Computed values

Q: What does r²SCAN give for CuO2Rb (Cmcm, no. 63)?
A: The mean electron effective mass is 1.80 m_e.

Q: What does r²SCAN give for Na2BiInO4 (P2/m)?
A: The mean electron effective mass is 0.60 m_e.